We ran vdW-DF-C09 on cubic BaSnO3 and found that its formation energy from the elements is -2.6 eV per atom. When Mn5Ni (P-62m) is calculated with LDA (remark: doubtful: it includes the strain energy of another functional's geometry), the formation energy from the elements is -0.1 eV per atom. When K3MgZnBiO6 (C2) is calculated with rev-vdW-DF2 (remark: doubtful: it includes the strain energy of another functional's geometry), the formation energy from the elements is -1.7 eV per atom. When GaAlSb2 (P-4m2) is calculated with r²SCAN, the formation energy from the elements is -0.2 eV per atom. When BeZnHgTe3 (Cc) is calculated with SCAN+rVV10 (remark: doubtful: it includes the strain energy of another functional's geometry), the formation energy from the elements is -0.3 eV per atom. When Hf2PtAu (Cmmm) is calculated with r²SCAN, the formation energy from the elements is -0.7 eV per atom. When MgY4Zn2Al (R-3m) is calculated with HSE, the formation energy from the elements is -0.4 eV per atom. When Sr2Cu2InSi (P4mm) is calculated with r²SCAN, the formation energy from the elements is -0.3 eV per atom. We ran TM on Mg2ZnSSe2 (P3m1) (remark: doubtful: it includes the strain energy of another functional's geometry) and found that its formation energy from the elements is -1.1 eV per atom. When LaPtGe2Al (I4mm) is calculated with GGA-PBEsol, the formation energy from the elements is -0.8 eV per atom. We ran HSE on Mg2Si (P-62m) (remark: doubtful: it includes the strain energy of another functional's geometry) and found that its formation energy from the elements is -0.1 eV per atom. When Mg2Si (cubic, Fm-3m) is measured, the formation enthalpy is -63.59 kJ/mol. When MgCuP (P6_3mc) is calculated with OFR2, the formation energy from the elements is -0.4 eV per atom. When Sr2Mg2PdPtSi4 (C222) is calculated with TM, the formation energy from the elements is -0.6 eV per atom. We ran r²SCAN on Hf3TiCN3 (Pmmm) and found that its formation energy from the elements is -1.7 eV per atom. When Ga2Al2N3P (Cmm2) is calculated with MS-PBEl (remark: doubtful: it includes the strain energy of another functional's geometry), the formation energy from the elements is -0.6 eV per atom. When Sc4PdHg (P4/mmm) is calculated with GGA-PBEsol, the formation energy from the elements is -0.4 eV per atom. We ran r²SCAN+D3(BJ) on ScAlBi2O6 (Cm) and found that its formation energy from the elements is -2.4 eV per atom. We ran LDA on Bi2Sb2S3Te3 (R-3m) and found that its formation energy from the elements is -0.3 eV per atom. We ran r²SCAN on La5Lu3O12 (Pm) and found that its formation energy from the elements is -3.6 eV per atom. When LaNiGa (C2/m) is calculated with GGA-PBEsol, the formation energy from the elements is -0.5 eV per atom. When La5LiS8 (I-4) is calculated with SCAN (remark: doubtful: it includes the strain energy of another functional's geometry), the formation energy from the elements is -2.4 eV per atom. When ScZrV2P2 (I4mm) is calculated with r²SCAN+SOC, the formation energy from the elements is -1.2 eV per atom. When Hf4InGaN2 (P-6m2) is calculated with HSE, the formation energy from the elements is -1.1 eV per atom. When PtAgC4N4 (Cmcm) is calculated with rVV10, the formation energy from the elements is 0.4 eV per atom. When MgGa2SnO6 (R3) is calculated with MACE-MPA-0 (machine-learned potential), the formation energy from the elements is -2.1 eV per atom. When Ba4SSe3 (P4/mmm) is calculated with LDA, the formation energy from the elements is -2.1 eV per atom. When In3AsS2 (Immm) is calculated with GGA-PBEsol, the formation energy from the elements is -0.4 eV per atom. When Sc4C3 (I-43d) is calculated with r²SCAN, the formation energy from the elements is -0.7 eV per atom. When Ti5Mo3 (P4/mmm) is calculated with HSE (remark: doubtful: it includes the strain energy of another functional's geometry), the formation energy from the elements is 0.0 eV per atom. We ran r²SCAN on ScPdSi (P-6m2) and found that its formation energy from the elements is -1.0 eV per atom. When Zr2FeRh (P4/mmm) is calculated with HSE (remark: doubtful), the formation energy from the elements is -0.5 eV per atom. When BaBi2B2O7 (R32) is calculated with GGA-PBEsol, the formation energy from the elements is -2.1 eV per atom.